Calculations on Ga₄Sb₂SeSn (space group I-42m) with HSEsol yield a total magnetic moment per atom of 0.0 μ_B/atom.
With r²SCAN+rVV10, we obtain for As₂₄Cd₁₁Tc(111) surface (space group C222) (remark: perhaps lowered by a distortion) a γ_surf of 0.7 J/m².
With DFT-HSE06, we obtain for La3BeScS7 (space group P63) a volume of 23 Å³/atom.
Calculations on Ba₂₄Bi₁₅O₆₄Pa (space group R3m) with DFT-r2SCAN yield a theoretical band gap E_g of 0.9 eV.
With r²SCAN+U, we obtain for neodymium orthoferrite(100) surface (space group Pnma) (remark: with the H2O split) a H₂O adsorption energy at a metal or metalloid cation site of -1.77 eV and an adsorption energy difference (CO minus H₂O) at a metal or metalloid cation site of 1.36 eV.
Calculations on NTiZr (space group Pmmn) with DFT-r2SCAN yield a volume of 14 Å³/atom.
With the study of a defect in HSE06 (with r²SCAN's lattice and size correction), we obtain for P on Se's site in Cu2MgSiSe3S (space group Cm) a HSE06 acceptor ionisation energy of the defect, measured from the top of the valence band of 0.67 eV and an ionisation energy of the defect's deepest level with respect to the nearer band edge (HSE06) of 0.67 eV.
With DFT-HSE06, we obtain for Ca2InAsN4 (space group P21) a theoretical E_g (direct) of 2.74 eV and a density ρ of 4.72 g/cm3.
Calculations on MgCd3O4 (space group P-43m) with DFT-HSE06 yield an electron complexity factor (HSE06) of 1, a minimum eigenvalue of the electron effective mass tensor at the HSE06 level of 0.25 m₀, a HSE06 electron effective mass along the heaviest direction of 0.25 m₀, an assured Fermi surface complexity factor for electrons from HSE06 of 1, an assured m*_DOS,e (HSE06) of 0.24 m₀ and a min[E_CB2(k) − E_CB1(k)] for k near the CBM (HSE06, up to 5 eV) of 4.80 eV.
With DFT-HSE06, we obtain for BiNa₃O₆Zn₂ (space group C2/m) a theoretical band gap E_g of 2.8 eV.
With HSE06+D3, we obtain for Br₂₄H₃₂N₈SiTe₃ (space group Pm-3m) a total magnetic moment per atom of 0.0 μ_B/atom.
Calculations on tetragonal spinel zinc manganite with DFT-HSE06 yield a formation energy from the elements of -1.9 eV/atom. In the lab, it shows a formation enthalpy of -1337 kJ/mol, or -1.9796 eV/atom (hetaerolite, 298.15 K).
With DFT-r2SCAN, we obtain for Al₄Nb₂Tb (space group I4/mmm) a shear elastic modulus of 81 GPa and a modulus of elasticity in tension of 197 GPa.
Calculations on AuBi₈Ga₁₅P₈ (space group C2) with r²SCAN+rVV10 yield a total magnetic moment per atom of 0.0 μ_B/atom.
With DFT-r2SCAN, we obtain for interstitial Mg in VMoC (space group P3m1) a voltage for inserting one magnesium atom of -2.86 V, a ΔV on adding one Mg atom of 15.4 Å³ and a change in the cell's net magnetic moment due to a single magnesium interstitial of 0.00 Bohr magnetons.
Calculations on Al₅CuS₈ (space group F-43m) with DFT-r2SCAN yield a density ρ of 3.06 g/cm3, an energy above the lowest-energy combination of other phases of -12 meV per atom and an E_coh of 4.43 eV/atom. In experiments on Cu0.5Al2.5S4 (alloy, spinel, Fd-3m), the density is 3.06 g/cm³ (X-ray density).